We ran HSE06 on ordered Sr2Mg0.5Zn0.5SbAs [Cm] and found that its mean bond length at the Sb site for 2-fold coordination is 2.945 Å and its mean bond length at the As site for 2-fold coordination is 2.642 Å.